Crystal; Symmetry; Functional; Result
monoclinic AmBiO3; C2/m, monoclinic; r²SCAN; "⟨q_Bader⟩(Bi) 1.80 e; ⟨q_Bader⟩(Am) 2.09 e; ⟨q_Bader⟩(O) -1.30 e"
orthorhombic Ca4NF5; Immm, orthorhombic; r2SCAN shifted to the HSE06 gap; "static index of refraction (electronic only) 1.68; electronic part of the relative permittivity (εel) 2.82; index of refraction at 589 nm 1.71; static electronic birefringence 0.031; double refraction for 589 nm light 0.040; Abbe number 25"